Simulation summary

We ran TPSS on ordered Mo0.75W0.25S3 (P4, No. 75) and found that its mean electron mass is 0.37 electron masses.

We ran mBJ on YSc5N6 (P2/m) (remark: doubtful) and found that its mean electron mass is 0.31 electron masses.

We ran PBE+D3(BJ) on ordered In0.5Ga0.5Se0.5Te0.5 (R3m, No. 160) and found that its mean electron mass is 0.07 electron masses.

When ordered Al0.625In0.375P0.5As0.5 (P1, No. 1) is calculated with RPBE, the mean electron mass is 0.35 electron masses.

We ran PBE on ordered Ba0.75Sr0.25ZrO3 (Im-3m, No. 229) and found that its mean electron mass is 0.51 electron masses.

We ran PBE on B4AlAs5 (Imm2, No. 44) (remark: doubtful) and found that its mean electron mass is 0.31 electron masses.

We ran PBEsol on SnPb2Mg3Se6 (C2/m, No. 12) (remark: doubtful) and found that its mean electron mass is 0.25 electron masses.

We ran r2SCAN on Mg7CdZn2S6Se4 (P1) and found that its mean electron mass is 0.23 electron masses.

We ran LAK on ordered Sc0.5Al0.25In0.25N (Pmm2, No. 25) and found that its mean electron mass is 0.59 electron masses.

We ran LDA on a 2D slab of 1T-SnSe2 (layer count 3) and found that its mean electron mass is 0.44 electron masses.

When Cd2Zn3S3Se2 (R3m) is calculated with LDA, the mean electron mass is 0.11 electron masses.

When ScInSi2O7 (C2, No. 5) is calculated with WC, the mean electron mass is 0.53 electron masses.

We ran PBE+D3(BJ) on a sheet of BiSbSe2Te (C2/m) (2 layers) and found that its mean electron mass is 0.10 electron masses.

We ran PBEsol on ordered PbHf0.5Zr0.5O3 (Imm2, No. 44) and found that its mean electron mass is 0.33 electron masses.

When a 2D slab of Sn2BiSb3Te8 (Cm, No. 8) (layer count 2) is calculated with rev-vdW-DF2, the mean electron mass is 0.10 electron masses.

We ran optB88-vdW on Sn4HfGe3N8 (Pm, No. 6) and found that its mean electron mass is 0.60 electron masses.